CsK3Na8 (P3m1) by r²SCAN -> N(EF) 0.56 per eV per atom
MgO6SbSr2 (Fm-3m) by r²SCAN -> N(EF) 0.40 per eV per atom
Al3Rh4Zr (R-3m) by r²SCAN -> N(EF) 0.44 per eV per atom
TlMn3S6 (P-3m1) by r2SCAN+rVV10 -> N(EF) 0.28 per eV per atom
Nb6PdRh (Pm-3) by r²SCAN -> N(EF) 0.82 per eV per atom
Li3Au5 (Cmmm) by r²SCAN -> N(EF) 0.23 per eV per atom
CuNiRhSr (R3m) by r²SCAN -> N(EF) 0.59 per eV per atom
Mo6NbTa5 (Immm) by r²SCAN -> N(EF) 0.58 per eV per atom
C4Cr16Si (C2/m) by r²SCAN -> N(EF) 0.58 per eV per atom
SrNi5Ge3 (Cmcm) by r²SCAN -> N(EF) 0.48 per eV per atom
Ga4Ti5 (P6_3/mcm) by r²SCAN -> N(EF) 0.84 per eV per atom
CS3Sc6 (P2_1/c) by r²SCAN -> N(EF) 0.69 per eV per atom
Cu2Ga4Hf3 (C2/m) by r²SCAN -> N(EF) 0.37 per eV per atom
Sc4CoPt3 (Pmmm) by r²SCAN -> N(EF) 0.31 per eV per atom
Cu3Y2Zn (Cm) by r²SCAN -> N(EF) 0.64 per eV per atom
InRh6Zn5 (Immm) by r²SCAN -> N(EF) 0.42 per eV per atom
NiTi4Zn (P4/mmm) by r²SCAN -> N(EF) 0.69 per eV per atom
YPd3Cu2 (P6/mmm) by r²SCAN -> N(EF) 0.46 per eV per atom
AlGa4Hf (P2_1/m) by r²SCAN -> N(EF) 0.30 per eV per atom
AuBa2Pd (Fm-3m) by r²SCAN -> N(EF) 0.48 per eV per atom
C3In3Ti4V2 (C2/c) by r²SCAN -> N(EF) 0.46 per eV per atom
NaHoPd6O8 (Pm-3) by r²SCAN -> N(EF) 0.14 per eV per atom
B2Co5GaZr2 (P4/mbm) by r²SCAN -> N(EF) 0.36 per eV per atom
Pr5Tl3 (I4/mcm) by r²SCAN -> N(EF) 0.69 per eV per atom